HSE predicts that a Pt_Si-C_Si pair in Si-I (charge -1, spin 1/2, about Cs symmetry, nucleus: Si with 4 Si at 2.35 to 2.37 Å, 3.8 Å from the atom with the most spin, mean of 2 alike) (remark: the isotropic part lacks core polarization) has a ²⁹Si isotropic hyperfine coupling constant of -39.3 MHz and an axial spin-dipolar term b of the ²⁹Si A-tensor (A∥ = a_iso + 2b) of -3.74 MHz.